CdIn2Te3Se in P1 | HSE06 | calculated smallest direct band-gap energy Eg,dir: 1.64 eV | calculated band gap with SOC: 1.38 eV
SnIBr (tin(II) bromide iodide) in No. 74 | HSE06 | calculated smallest direct band-gap energy Eg,dir: 1.51 eV
RbHS (rubidium hydrogen sulfide) in No. 11 | HSE06 | calculated smallest direct band-gap energy Eg,dir: 4.19 eV | D_calc: 2.41 g/cc | E_hull (compound itself excluded from the hull): -146 meV atom⁻¹
PdSCl2 in No. 2 | HSE06 | calculated smallest direct band-gap energy Eg,dir: 2.61 eV
WO3 (tungsten(VI) oxide) in No. 167 | r2SCAN | calculated smallest direct band-gap energy Eg,dir: 1.35 eV; vs experimental value: WO3 (P21/c): smallest direct gap 3.5 eV (direct optical gap, photoelectrochemical)
NaHSe in P21/m | HSE06 | calculated smallest direct band-gap energy Eg,dir: 3.57 eV
scheelite-type sodium pertechnetate | r2SCAN+rVV10 | calculated smallest direct band-gap energy Eg,dir: 3.09 eV
ZrSeS2 in P21/m | HSE06+D3 | calculated smallest direct band-gap energy Eg,dir: 1.61 eV | D_calc: 4.77 g/cc | E_hull (compound itself excluded from the hull): -8 meV atom⁻¹
LiTaS3 in No. 161 | r2SCAN | calculated smallest direct band-gap energy Eg,dir: 1.26 eV
MgCd2P2 in No. 164 | HSE06 | calculated smallest direct band-gap energy Eg,dir: 1.19 eV
Ge2O3 in No. 148 | HSE06 | calculated smallest direct band-gap energy Eg,dir: 4.51 eV
SrZn3O4 in No. 121 | HSE06 | calculated smallest direct band-gap energy Eg,dir: 2.98 eV | D_calc: 5.30 g/cc | E_hull (compound itself excluded from the hull): 83 meV atom⁻¹
KInW2O8 in P-3m1 | HSE06 | calculated smallest direct band-gap energy Eg,dir: 6.33 eV
H5O2F in No. 5 | r2SCAN | calculated smallest direct band-gap energy Eg,dir: 6.69 eV
CdSbAsO6 in No. 149 | HSE06 | calculated smallest direct band-gap energy Eg,dir: 4.09 eV
Sn4O(PO4)2 in No. 88 | r2SCAN+rVV10 | calculated smallest direct band-gap energy Eg,dir: 3.17 eV
Li2GeSiO5 in No. 8 | HSE06 | calculated smallest direct band-gap energy Eg,dir: 5.52 eV
copper β-alumina (CuAl11O17) | r2SCAN | calculated smallest direct band-gap energy Eg,dir: 2.74 eV
Th2N2Te in P-3m1 | r2SCAN | calculated smallest direct band-gap energy Eg,dir: 1.22 eV
BiI2Br in No. 12 | HSE06 | calculated smallest direct band-gap energy Eg,dir: 2.48 eV
TlLa2IO8 in No. 12 | HSE06 | calculated smallest direct band-gap energy Eg,dir: 3.12 eV
Li6BeO4 in No. 63 | HSE06 | calculated smallest direct band-gap energy Eg,dir: 7.07 eV
NaSi5BO12 in No. 4 | HSE06 | calculated smallest direct band-gap energy Eg,dir: 7.33 eV
Ba(SeH)2 in Pnma | HSE06 | calculated smallest direct band-gap energy Eg,dir: 3.90 eV